Simulation summary

When Ga₃Cu₂NiZrSc₂ (#38) is calculated with r2SCAN, the DOS within ~0.4 eV of EF is 0.465 states/eV per atom.
When NaCsFrSb (#164) is calculated with r2SCAN, the compression modulus is 11 GPa.
When a sheet of ScSbSeTe2 is calculated with r2SCAN, the mean 2D Young's modulus is 68.19 N/m.
We ran r2SCAN-L on ZrCr₄Se₈ (#164) (ferromagnetic order) and found that its DOS within ~0.4 eV of EF is 0.345 states/eV per atom, its degree of spin polarisation around EF is 57.13 % and its maximum spin magnetic moment on a single atom is 2.883 Bohr magnetons.
When In₃La₄ (#148) is calculated with HISS, the calculated band gap Eg is 0.00 eV.
When RbNa2MnO4 (I-4) is calculated with rMS-RPBEl, the net spin moment is 0.25 μB/atom.
We ran HISS on Al₄Cu₂Co (#12) ((001) plane strained biaxially by +1%) and found that its average volume per atom is 13.4 Å3/atom.
We ran RS-DDH on Al₇N₂P₂As₃ (#8) and found that its calculated band gap Eg is 1.63 eV.
We ran PBEsol+DMFT on GaAu₂CoSc₄ (#166) and found that its long-time d-shell moment in the paramagnet (maximum over sites) is 0.299 Bohr magnetons, its instantaneous d-shell moment (maximum over sites) is 1.471 Bohr magnetons and its quasiparticle mass enhancement is 1.115.
When Sn₂VS₄Se₂ (#8) (ferromagnetic order) is calculated with r2SCAN+D3(BJ), the DOS within ~0.4 eV of EF is 0.275 states/eV per atom, the degree of spin polarisation around EF is 68.64 % and the maximum spin magnetic moment on a single atom is 1.181 Bohr magnetons.
When ScCaNaF₆ (#143) is calculated with LDA (remark: doubtful: it includes the strain energy of another functional's geometry), the formation energy from the elements is -3.90 eV per atom.
We ran r2SCAN on InZn₂Y (#63) (cell parameters taken from YZn₂Al) and found that its DOS within ~0.2 eV of EF is 0.292 states/eV per atom.
We ran MACE-MPA-0 (machine-learned potential) on ZnCo₅Fe₂ (#139) and found that its formation energy from the elements is 0.00 eV per atom.
When In₂Ti₆C (#225) is calculated with r2SCAN, the DOS within ~0.2 eV of EF is 0.755 states/eV per atom, the degree of spin polarisation around EF is -2.72 % and the maximum spin magnetic moment on a single atom is 0.711 Bohr magnetons.
When V2Se5 (Pmmn) is calculated with vdW-DF-cx (remark: doubtful: it includes the strain energy of another functional's geometry), the formation energy from the elements is -0.28 eV per atom.
When AlGa₄CuTe₈ (#111) (uniaxially strained by +3% along [001]) is calculated with Hartree-Fock, the E_onset (α = 10 μm⁻¹) is 6.389 eV, the reflectivity at 589 nm is 14.37 %, the n at 589 nm is 2.221, the absorption index k at 589 nm is 0.000, the n at 193 nm is 3.019 and the absorption index k at 193 nm is 0.183.
When HgPb₄Se₂Te₃ (#107) is calculated with PBEsol, the DOS within ~0.2 eV of EF is 0.304 states/eV per atom.
When SnIn₄Se₈ (#160) is calculated with PET-OMAD-S (machine-learned potential), the c44 is 8.71 GPa, the νH is 0.396, the aggregate compressional wave velocity VP is 3.095 km s⁻¹, the transverse acoustic velocity vT in polycrystalline form is 1.282 km s⁻¹ and the Debye temperature derived from elastic moduli is 144.4 K.
We ran r2SCAN on Co2Rh3Al4 (Pmmm) and found that its net spin moment is 0.52 μB/atom.
We ran SevenNet-0 (machine-learned potential) on Co₃Ti₃GeSi₂ (#174) and found that its Hill shear modulus is 51.26 GPa, its modulus of elasticity (Hill average) is 139.5 GPa, its c11 is 219.8 GPa, its c12 is 127.8 GPa, its c13 is 145.3 GPa and its c33 is 229.6 GPa.
We ran MACE-MPA-0 (machine-learned potential) on ordered Ga₀.₆₂₅Al₀.₃₇₅P (#38) (uniaxially strained by -1% along [001]) and found that its strain-induced change in total energy is 0.487 meV atom⁻¹ and its applied uniaxial stress (σ > 0 for tension) is -0.737 GPa.
We ran r2SCAN on CuSr₂O₂Cl₂ (#139) (uniaxially strained by +2% along [110]) and found that its avg. transverse strain εT is -0.570 %.
When Cd₂SrBr₆ (#12) is calculated with HSE06, the calculated minimum direct energy gap is 3.932 eV.
When VSiC₂ (#160) is calculated with HSE06, the calculated band gap Eg is 0.00 eV.